Q: What does PBEsol ΔSCF on r2SCAN+rVV10 geometries give for a surface Pd atom (bonded to 9 Pd, and to C of the adsorbate; 0.2 Å above the adsorbate-free surface's top heavy atom) beside intact adsorbed pyridine on clean Pd(111) (coverage 0.95 per nm²) (remark: its lab check passed, but had no case like this)?
A: The Pd 3d5/2 binding energy (referenced to the Fermi level, calibrated to one measured line) is 335.34 eV and the Pd 3d5/2 chemical shift referenced to the substrate's own Pd 3d5/2 line is 0.25 eV.

Task: estimate the optB88-vdW//rev-vdW-DF2 result for the reaction SiH3N(CH3)2* → SiH2N(CH3)2* + H* on Si-terminated CoSi2(111) precovered with 3.4 acac per nm² (1.49 nm² cell, acac: acetylacetonate) (remark: the same calculation in rev-vdW-DF2 missed its lab check on clean surfaces' barriers; the surface itself rearranges; the layer rearranges into a lower form than its reference; an adsorbed state may be short-lived; it may split as it lands; the layer has a lower arrangement that the search missed; counts from the reactant's rearranged layer; the top may be too high, as its layer is in a higher form than the reactant's).
Answer: activation barrier relative to the adsorbed reactant 1.07 eV

Task: estimate the r²SCAN result for Al on Ga's site next to interstitial N in wurtzite GaN in P63mc (charge +3, C3v symmetry, local vibrational mode: the 5th highest of 6, in a phonon gap) (remark: its lab check passed, but had no case like this).
Answer: isotopic shift in harmonic frequency on replacing the defect's ¹⁴N with ¹⁵N -0.9 cm-1 and harmonic ¹⁴N → ¹⁵N isotope shift for an N atom 2.18 Å from the defect Al atom -8.8 cm-1

Q: What does r2SCAN on HSE06 geometries give for the (Ti_Hf–Sc_Hf) defect complex in ordered Hf₀.₅Zr₀.₅O₂ in Pc (polar orthorhombic phase, Hf and Zr in alternate (001) planes, charge 0, spin 1/2, about C1 symmetry, nucleus: Hf with 7 O at 2.02 to 2.41 Å, 4.68 Å from the atom with the most spin) (remark: a lower, rearranged state exists)?
A: The Voronoi spin population of the atom is 0.001 electrons.

Task: estimate the r²SCAN result for a Zn atom (bonded to 4 O; 3.71 Å from the defect) at an O vacancy (charge 0; the missing O was bonded to 2 Ga and 1 Zn; nearest metals Ga at 1.7 Å, Zn at 1.9 Å, Ga at 2.9 Å, Ga at 3.0 Å and Ga at 3.6 Å) in amorphous Ga-Zn oxide (Ga:Zn = 1:1) (remark: not checked against measurements; a learned potential made the glass; includes a lasting rearrangement of the glass; with the core hole its sign may differ).
Answer: Zn 1s binding energy shift in the initial-state approximation, relative to the Zn mean in the pristine film 0.23 eV and initial-state zinc 1s core-electron binding energy minus that of the same atom without the defect 0.49 eV

Q: What does rev-vdW-DF2 give for the reaction AlH(CH3)2* → AlH(CH3)* + CH3* on Al-terminated Al3Ti(110) precovered with 8.6 Br per nm² (1.4 nm² cell) (remark: this method missed its lab check on clean surfaces' barriers; the surface itself rearranges; the layer rearranges into a lower form than its reference; an adsorbed state may be short-lived; the layer has a lower arrangement that the search missed; the barrier may be far too high, as the path may not begin at the reactant's lowest pose; counts from the reactant's rearranged layer; may include a further rebuilding of the surface; only an estimate, as no saddle converged)?
A: The activation barrier relative to the adsorbed reactant is 1.45 eV.

Q: What does DD-r2SCAN + one-dimensional multiphonon theory with HSE06 coupling give for the Fe_Sn defect in cassiterite (SnO₂) (net spin 3 μB at charge +1 and 4 μB at charge 0) (remark: from an extrapolated curve; other routes probably dominate; such values missed their lab check badly, and real capture can be far faster)?
A: The direct NMP hole capture cross section, 300 K, charge state 0 is 1.4e-17 cm².

Q: What does r²SCAN give for an O atom (bonded to 1 In, 1 Ga and 1 Zn; 2.76 Å from the defect) at an O vacancy with one H 2.9 Å away (charge -1; as H on metal; the missing O was bonded to 2 In, 1 Ga and 1 Zn; the metals nearest to the vacant site are In at 1.4 Å, Ga at 1.7 Å, In at 2.5 Å, Zn at 2.5 Å and In at 3.6 Å) in a-In–Ga–Zn–O with cation ratio In:Ga:Zn = 3:1:1 (remark: not checked against measurements; a learned potential made the glass; metals trap two of the electrons, and in HSE06 such forms are almost never as stable as charge +1; without the cell's charged background, about 0.2 eV higher per unit of positive charge; with the core hole its sign may differ)?
A: The O 1s binding energy shift in the initial-state approximation, relative to the O mean in the pristine film is -0.43 eV and the initial-state oxygen 1s core-electron binding energy minus that of the same atom without the defect is -0.02 eV.

Task: estimate the HSE result for the Ag_Si defect in c-Si (charge +1, spin 1, about Cs symmetry, nucleus: Si with 4 Si at 2.35 to 2.36 Å, 5.84 Å from the atom with the most spin, mean of 4 alike) (remark: the ground state is unsure).
Answer: Voronoi spin population of the atom 0.015 electrons, PAW-sphere s spin population of the atom 0.001 electrons, N_p↑ − N_p↓ in the atom's PAW sphere 0.006 electrons and d-orbital spin population in the atom's PAW sphere 0.001 electrons

Q: What does B3LYP-D4/C-PCM give for the intermediate in the aqueous cleavage of the Si-O bond of Si(CH₃)F₂-OSiH₃ (a cluster model of a low-k organosilicate) by OH⁻ (3 further explicit waters, etchant at 1 mol/L, associative path; at this point: adduct)?
A: The Si–O(leaving group) distance is 1.678 Å.

Q: What does LAK on r2SCAN geometries give for an O atom (bonded to 1 In and 3 Zn at 1.95 to 2.18 Å) in amorphous In-Zn oxide (In:Zn = 1:5) (defect-free, quenched sample 4) (remark: such values missed their lab check; a learned potential made the glass)?
A: The C_Q(¹⁷O) is 0.48 MHz.

Q: What does ωB97M-V//r2SCAN+rVV10 give for the ligand transfer F* + BFCl2 → Cl* + BF2Cl, which hands Cl to a top Li atom (originally bonded to 5 F) on (100) LiF (1.18 nm² cell) (remark: r2SCAN+rVV10 missed its lab check on barriers; a higher saddle may lie on the way; a lower path may exist; the saddle covers only a later part of the step; the saddle covers only part of the step)?
A: The E_a,rev (from the adsorbed products) is 0.37 eV.